formula, symmetry, system, functional, remark, density of states within about 0.2 eV of the Fermi level [states/eV per atom]
rock-salt scandium monobismuthide (001) surface, "Fm-3m, cubic", thickness t = 5.9 Å, DFT-LDA, doubtful, 0.238
TaVC, P3m1, "(11-20) surface, 4.5 Å film", r²SCAN, -, 0.851